Relaxed structures from a DFT study of one Mg atom on free-standing monolayer 1H-WSe2 with two neighbouring Se vacancies in the upper face

They can include metastable forms and reference structures, such as a clean host or a free molecule. Learned potentials proposed many of the starting structures, and made any amorphous part.

A slab (MgSe52W27), relaxed in r2SCAN+rVV10:
80
Lattice="14.8463 8.5715 0 -14.8463 8.5715 0 0 0 17" pbc="T T F"
Se 0.857 15.679 6.569
Se -0.843 1.405 6.739
Se -2.489 4.32 6.835
Se 0.828 4.292 6.848
Se 12.361 7.141 6.779
Se -10.727 7.162 6.844
Se -12.352 9.971 6.814
Se -0.81 12.849 6.841
Se 2.46 12.84 6.834
Se -5.781 4.285 6.912
Se 4.125 4.266 6.943
Se 2.482 7.13 6.928
Se 9.085 7.147 6.938
Se -7.43 7.155 6.919
Se -4.137 7.161 6.922
Se -0.828 7.158 6.905
Se -9.084 10.015 6.936
Se -5.783 10.014 6.948
Se -2.481 10.012 6.919
Se 0.825 9.992 6.902
Se 4.128 9.984 6.921
Se 7.426 9.99 6.929
Se 10.703 9.995 6.854
Se 5.782 12.845 6.891
Se -4.122 12.864 6.921
Se 7.421 4.288 6.955
Se 5.778 7.13 6.955
W -0.695 16.571 8.294
W 0.785 2.307 8.417
W -2.454 2.386 8.445
W -12.527 8.029 8.397
W 0.823 13.946 8.407
W -0.834 5.215 8.528
W 10.804 8.112 8.543
W 4.091 13.821 8.503
W -2.417 13.864 8.518
W -7.438 5.242 8.573
W -4.118 5.234 8.561
W 2.453 5.208 8.577
W 5.766 5.225 8.62
W -9.106 8.098 8.568
W -5.786 8.098 8.599
W -2.474 8.105 8.581
W 0.825 8.094 8.577
W 4.119 8.091 8.604
W 7.438 8.098 8.607
W -10.779 10.91 8.582
W 9.093 10.948 8.571
W -7.438 10.955 8.616
W -4.112 10.97 8.598
W -0.809 10.974 8.558
W 2.462 10.966 8.555
W 5.771 10.957 8.582
W -5.754 13.818 8.602
Se -10.882 7.15 10.141
Se 2.402 12.964 10.146
Se -2.442 4.232 10.192
Se 0.765 4.168 10.174
Se -5.772 4.288 10.23
Se -7.463 7.141 10.246
Se -4.119 7.132 10.244
Se -0.824 7.113 10.221
Se 9.148 7.169 10.24
Se -12.576 9.834 10.176
Se -2.447 10.025 10.246
Se 0.826 10.018 10.232
Se 4.105 10.027 10.245
Se 10.828 10.002 10.206
Se -4.049 12.908 10.232
Se 5.725 12.886 10.215
Se -0.742 12.976 10.157
Se -2.246 15.814 10.17
Se 4.08 4.242 10.257
Se 7.435 4.291 10.278
Se 2.454 7.116 10.25
Se 5.776 7.145 10.274
Se -9.125 9.979 10.256
Se -5.768 10.007 10.266
Se 7.44 10.017 10.252
Mg -0.821 1.221 10.431

A slab (MgSe52W27), relaxed in r2SCAN+rVV10:
80
Lattice="14.8463 8.5715 0 -14.8463 8.5715 0 0 0 17" pbc="T T F"
Se 0.904 15.612 6.538
Se -0.845 1.377 6.729
Se -2.484 4.35 6.821
Se -10.699 7.155 6.839
Se -0.792 12.818 6.833
Se 2.506 12.802 6.821
Se -2.426 15.705 6.814
Se -5.759 4.279 6.922
Se 0.843 4.258 6.882
Se 2.508 7.108 6.95
Se -7.417 7.155 6.932
Se -4.129 7.174 6.925
Se -0.806 7.168 6.905
Se -12.411 9.975 6.884
Se -2.47 10.01 6.921
Se 0.855 9.976 6.904
Se 4.167 9.96 6.934
Se 7.469 9.978 6.949
Se 10.756 10.001 6.888
Se 5.817 12.828 6.898
Se -4.103 12.863 6.932
Se 4.129 4.246 6.983
Se 5.81 7.114 6.983
Se 9.129 7.148 6.963
Se -9.096 10.015 6.965
Se -5.78 10.02 6.965
Se -7.412 12.858 6.986
W -0.579 16.551 8.294
W -2.372 2.477 8.443
W -12.522 7.949 8.392
W 0.864 13.897 8.384
W 0.635 2.323 8.494
W -0.826 5.227 8.531
W -2.383 13.843 8.52
W 4.119 13.808 8.499
W -7.414 5.238 8.582
W -4.1 5.249 8.565
W 2.455 5.192 8.61
W -9.097 8.089 8.584
W -5.773 8.101 8.609
W -2.46 8.108 8.584
W 0.848 8.089 8.585
W 4.146 8.076 8.624
W 7.476 8.09 8.632
W 10.855 8.105 8.565
W -10.79 10.895 8.619
W -7.434 10.949 8.64
W 2.494 10.947 8.558
W 5.806 10.943 8.595
W -4.096 10.97 8.608
W -0.785 10.956 8.557
W 9.131 10.951 8.587
W -5.724 13.816 8.625
W 5.778 5.215 8.653
Se -10.867 7.127 10.149
Se 2.434 12.946 10.144
Se 0.741 4.189 10.219
Se -5.746 4.292 10.241
Se -2.422 4.28 10.212
Se -0.81 7.124 10.227
Se -12.644 9.781 10.158
Se 0.853 10.01 10.238
Se 10.907 10.025 10.207
Se -4.016 12.904 10.247
Se 5.748 12.878 10.22
Se -0.703 12.954 10.151
Se -2.168 15.797 10.172
Se 4.081 4.225 10.292
Se -7.446 7.136 10.258
Se -4.104 7.142 10.252
Se 2.471 7.113 10.269
Se 5.804 7.139 10.299
Se 9.193 7.17 10.263
Se -9.125 9.965 10.282
Se -5.753 10.006 10.28
Se -2.427 10.022 10.25
Se 4.135 10.017 10.257
Se 7.48 10.013 10.271
Se -7.389 12.858 10.302
Mg -0.971 1.108 10.462

A slab (MgSe52W27), relaxed in r2SCAN+rVV10:
80
Lattice="14.8463 8.5715 0 -14.8463 8.5715 0 0 0 17" pbc="T T F"
Mg -12.278 8.157 5.809
Se -0.901 1.455 7.472
Se 0.758 15.637 7.478
Se 2.428 1.453 7.726
Se -2.513 4.314 7.734
Se 0.819 4.293 7.732
Se -10.691 7.131 7.731
Se 12.402 7.178 7.7
Se -0.815 12.831 7.748
Se 2.483 12.794 7.713
Se -5.782 4.293 7.814
Se 2.485 7.122 7.836
Se 9.096 7.149 7.839
Se -7.417 7.161 7.829
Se -4.137 7.169 7.832
Se -0.834 7.172 7.8
Se -9.084 10.024 7.841
Se -2.483 10.016 7.834
Se 0.824 9.98 7.811
Se 4.141 9.962 7.83
Se 7.436 9.979 7.835
Se 10.714 10.027 7.756
Se 5.802 12.824 7.794
Se -4.103 12.882 7.837
Se 4.128 4.263 7.853
Se 7.432 4.293 7.878
Se 5.789 7.12 7.87
Se -5.778 10.026 7.867
W 14.184 8.225 9.163
W 0.595 2.31 9.286
W -2.361 2.372 9.31
W -12.555 7.963 9.265
W 0.885 13.893 9.295
W -0.839 5.22 9.408
W 10.815 8.144 9.427
W 4.096 13.793 9.394
W -2.381 13.879 9.421
W -7.434 5.243 9.478
W -4.124 5.236 9.467
W 2.443 5.189 9.475
W 5.764 5.218 9.536
W 9.111 5.261 9.519
W -9.108 8.105 9.467
W -5.78 8.105 9.512
W -2.473 8.106 9.492
W 0.823 8.083 9.482
W 4.124 8.076 9.515
W 7.455 8.093 9.518
W -10.794 10.9 9.479
W 5.783 10.942 9.489
W -7.442 10.955 9.531
W -4.104 10.984 9.514
W -0.803 10.969 9.468
W 2.474 10.951 9.458
W 9.097 10.962 9.473
Se -10.903 7.143 11.02
Se 12.696 7.34 10.983
Se -12.721 9.797 10.985
Se 0.728 4.133 11.054
Se -2.422 4.2 11.067
Se -5.768 4.289 11.141
Se -7.47 7.146 11.15
Se -0.826 7.098 11.125
Se 9.185 7.191 11.147
Se 0.833 10.008 11.138
Se 10.882 10.033 11.067
Se -4.019 12.936 11.141
Se 2.43 12.944 11.059
Se 5.729 12.879 11.116
Se -0.708 12.987 11.057
Se 4.059 4.218 11.162
Se -4.114 7.129 11.157
Se 2.45 7.096 11.154
Se 5.786 7.138 11.186
Se -9.153 9.973 11.163
Se -5.766 10.015 11.182
Se -2.443 10.027 11.159
Se 4.114 10.013 11.153
Se 7.458 10.012 11.161
Se -7.403 12.867 11.191

A slab (MgSe52W27), relaxed in r2SCAN+rVV10:
80
Lattice="14.8463 8.5715 0 -14.8463 8.5715 0 0 0 17" pbc="T T F"
Mg 0.95 0.553 5.739
Se -0.911 1.445 7.546
Se 0.794 15.637 7.546
Se 2.447 1.415 7.814
Se -2.523 4.324 7.794
Se 0.824 4.285 7.8
Se -10.724 7.146 7.799
Se 12.405 7.164 7.767
Se 10.699 10.026 7.821
Se -0.814 12.828 7.822
Se 2.481 12.8 7.795
Se -5.794 4.295 7.881
Se 4.127 4.264 7.922
Se 7.427 4.29 7.948
Se 2.482 7.123 7.904
Se 5.784 7.122 7.939
Se 9.093 7.149 7.906
Se -7.438 7.162 7.904
Se -4.15 7.172 7.9
Se -0.838 7.17 7.867
Se -9.091 10.017 7.922
Se -5.788 10.023 7.939
Se -2.49 10.014 7.903
Se 0.821 9.981 7.881
Se 4.134 9.967 7.9
Se 7.425 9.983 7.902
Se 5.788 12.835 7.866
Se -4.11 12.876 7.906
W 14.195 8.198 9.231
W 0.612 2.296 9.354
W -2.381 2.386 9.374
W -12.551 7.955 9.354
W 0.875 13.894 9.376
W -4.131 5.237 9.531
W -0.844 5.213 9.47
W 2.443 5.191 9.544
W -9.131 8.095 9.544
W 10.817 8.144 9.491
W 2.468 10.95 9.532
W -0.81 10.965 9.539
W 9.088 10.962 9.538
W 4.092 13.809 9.47
W -2.387 13.871 9.491
W 4.052 2.341 9.56
W -7.44 5.243 9.55
W 5.76 5.22 9.605
W 9.106 5.26 9.587
W -5.792 8.104 9.584
W -2.481 8.102 9.559
W 0.818 8.082 9.55
W 4.12 8.078 9.584
W 7.451 8.095 9.584
W 5.775 10.947 9.559
W -7.447 10.953 9.605
W -4.112 10.98 9.584
Se 12.696 7.332 11.049
Se 2.136 1.234 11.067
Se 0.726 4.126 11.114
Se -2.429 4.201 11.132
Se -10.911 7.139 11.115
Se 10.878 10.035 11.13
Se 2.423 12.943 11.133
Se -0.718 12.978 11.13
Se 4.057 4.228 11.238
Se -5.772 4.288 11.209
Se -7.479 7.144 11.223
Se -4.122 7.127 11.224
Se -0.832 7.091 11.189
Se 2.445 7.097 11.223
Se 9.184 7.193 11.211
Se -9.158 9.974 11.238
Se -2.45 10.021 11.229
Se 0.826 10.003 11.21
Se 4.11 10.013 11.224
Se 7.452 10.014 11.228
Se -4.026 12.932 11.212
Se 5.724 12.88 11.189
Se 7.439 4.297 11.261
Se 5.784 7.141 11.254
Se -5.772 10.013 11.254

A slab (MgSe52W27), relaxed in r2SCAN+rVV10:
80
Lattice="14.8463 8.5715 0 -14.8463 8.5715 0 0 0 17" pbc="T T F"
Se -0.856 1.913 6.471
Se -2.772 15.467 6.743
Se -2.542 4.489 6.94
Se 10.645 10.068 6.924
Se 2.402 1.457 7.025
Se 0.863 4.387 7.04
Se -10.583 7.061 6.962
Se -5.793 4.318 7.082
Se 8.961 7.107 7.087
Se -7.385 7.161 7.13
Se -4.141 7.232 7.136
Se -0.825 7.242 7.121
Se 7.386 9.964 7.119
Se -4.199 12.784 7.146
Se 2.523 12.797 7.091
Se 5.805 12.811 7.123
Se -0.784 12.852 7.145
Se 4.101 4.23 7.21
Se 7.367 4.27 7.202
Se 2.476 7.137 7.193
Se 5.726 7.094 7.2
Se -9.116 10.02 7.173
Se -5.813 10.023 7.199
Se -2.48 10.044 7.187
Se 0.836 10.006 7.183
Se 4.123 9.953 7.182
Se 0.772 15.698 7.195
Mg 13.498 8.564 7.79
W -2.443 2.533 8.443
W 0.554 2.413 8.542
W -12.229 8.031 8.56
W 10.707 8.144 8.574
W -4.132 5.284 8.739
W -0.848 5.269 8.688
W 9.084 10.957 8.708
W -2.499 13.8 8.704
W 4.143 13.798 8.745
W -7.41 5.243 8.778
W 2.436 5.202 8.83
W 9.057 5.241 8.815
W -9.067 8.077 8.772
W -5.782 8.109 8.837
W -2.483 8.127 8.823
W 0.82 8.102 8.84
W 7.403 8.08 8.816
W -10.846 10.848 8.808
W 2.491 10.945 8.835
W 5.789 10.927 8.814
W -0.803 10.979 8.843
W 0.953 13.812 8.788
W 5.733 5.205 8.883
W 4.112 8.068 8.872
W -7.474 10.946 8.87
W -4.146 10.957 8.862
W 0.368 16.248 9.648
Se 12.678 7.35 10.025
Se 10.915 10.046 10.223
Se -2.443 4.221 10.312
Se 1.881 1.156 10.395
Se 0.678 4.155 10.362
Se -5.744 4.266 10.408
Se -10.764 7.134 10.383
Se 9.177 7.211 10.397
Se 7.49 10.007 10.449
Se 5.788 12.862 10.44
Se -0.797 12.979 10.436
Se 4.032 4.175 10.503
Se 7.419 4.291 10.526
Se -7.44 7.126 10.47
Se -4.12 7.127 10.475
Se -0.845 7.103 10.452
Se 2.438 7.095 10.518
Se 5.779 7.129 10.529
Se -9.172 9.944 10.486
Se -5.803 10 10.526
Se -2.463 10.023 10.511
Se 0.835 10.01 10.512
Se 4.145 9.998 10.509
Se -4.098 12.915 10.466
Se 2.529 12.898 10.486

A slab (MgSe52W27), relaxed in r2SCAN+rVV10:
80
Lattice="14.8463 8.5715 0 -14.8463 8.5715 0 0 0 17" pbc="T T F"
Mg -0.9 16.62 5.761
Se -0.868 1.497 7.528
Se 0.864 15.638 7.528
Se 2.467 1.427 7.764
Se -2.504 4.332 7.771
Se 0.851 4.293 7.787
Se -10.707 7.165 7.789
Se -0.821 7.17 7.846
Se 12.404 7.161 7.76
Se 10.708 10.039 7.786
Se -0.804 12.822 7.781
Se 2.502 12.807 7.768
Se 5.799 12.849 7.847
Se -5.781 4.305 7.859
Se 4.138 4.265 7.904
Se 7.437 4.294 7.926
Se 2.498 7.132 7.882
Se 5.793 7.127 7.917
Se -7.422 7.169 7.883
Se -4.135 7.175 7.88
Se 9.096 7.155 7.88
Se -9.085 10.023 7.904
Se -5.779 10.025 7.917
Se -2.478 10.012 7.878
Se 0.838 9.984 7.857
Se 4.148 9.975 7.879
Se 7.433 9.993 7.879
Se -4.104 12.871 7.879
W -0.607 16.79 9.201
W 0.666 2.291 9.336
W -2.376 2.383 9.343
W -12.538 8.014 9.334
W 0.871 13.884 9.337
W 4.049 2.339 9.537
W -4.114 5.241 9.51
W -0.824 5.214 9.451
W 2.463 5.206 9.527
W -7.426 5.251 9.53
W -9.107 8.102 9.528
W -2.465 8.104 9.537
W 0.834 8.088 9.529
W 10.817 8.161 9.463
W -0.797 10.969 9.51
W 2.482 10.96 9.508
W 5.786 10.958 9.537
W 9.102 10.969 9.512
W 4.101 13.823 9.451
W -2.371 13.857 9.462
W 5.775 5.226 9.585
W 9.12 5.266 9.561
W -5.777 8.107 9.564
W 4.133 8.088 9.563
W 7.46 8.103 9.56
W -7.434 10.96 9.585
W -4.1 10.981 9.559
Se 12.714 7.339 11.003
Se 2.157 1.251 11.072
Se 0.75 4.134 11.093
Se -2.412 4.199 11.107
Se -10.897 7.158 11.09
Se 10.888 10.041 11.105
Se -0.709 12.978 11.104
Se 2.428 12.954 11.105
Se 4.073 4.234 11.217
Se -5.757 4.292 11.186
Se 7.456 4.305 11.239
Se -7.46 7.149 11.208
Se -4.105 7.13 11.203
Se -0.815 7.095 11.167
Se 2.461 7.11 11.206
Se 5.797 7.149 11.233
Se 9.196 7.202 11.186
Se -9.144 9.983 11.217
Se -5.758 10.018 11.233
Se -2.435 10.025 11.202
Se 0.838 10.012 11.184
Se 4.122 10.024 11.202
Se 7.465 10.023 11.204
Se -4.013 12.935 11.185
Se 5.734 12.891 11.168
